Ru2Al3 in No. 139 by optB88-vdW//rev-vdW-DF2 -> enthalpy of formation at 298 K (harmonic approximation) -0.685 eV/atom
Nb3Cl8 (triniobium octachloride) in No. 164 by rev-vdW-DF2 (remark: not checked against measurements; open d shells are described poorly without a U) -> heat of formation at 298 K from solid niobium and Cl2 gas at 1 bar, with harmonic phonons -1.474 eV/atom